DFT results

Within HSE12, ZnGa₂Se₃Te [C2] is found to have a computed energy band gap of 2.17 eV. Within PBEsol+DMFT, NdFe₂Si₂ [I4/mmm] (remark: 4f levels left out) is found to have a computed energy band gap of 0.00 eV. Within r²SCAN+rVV10, SrCo₂N₂ (101) [I4/mcm] (12.1 Å film) is found to have a computed energy band gap of 0.00 eV. Within AM05, a (001)-oriented film of MgYPd (about 13 Å thick (on the ordered crystal's own axes)) is found to have a computed energy band gap of 0.00 eV. Cu₂HPS₄ [P1] was studied in DFT (LDA), where its computed energy band gap equals 1.26 eV. Within DFT-PBEsol, SrCe₂Au₆Ge₆ [Fmmm] is found to have a computed energy band gap of 0.00 eV. The (110) surface of Ni2Ge3O8 [C2/m] (14.6 Å film) was studied in HSE03, where its computed energy band gap equals 3.35 eV. Within DFT-PBEsol, WTi₃O₈ (010) [Immm] (9.8 Å film) is found to have a computed energy band gap of 0.00 eV.